{"compound": "BiBO3 (bismuth orthoborate)", "space_group": "P21/c", "method": "r2SCAN", "density [g/cm^3]": 6.19, "decomposition energy ΔE_d (compound minus competing phases) [meV per atom]": 44, "E_coh per atom [eV/atom]": 5.34}
{"compound": "Pb2BeSi2O7", "space_group": "P-421m", "method": "r2SCAN", "density [g/cm^3]": 6.31, "decomposition energy ΔE_d (compound minus competing phases) [meV per atom]": 33, "E_coh per atom [eV/atom]": 5.67}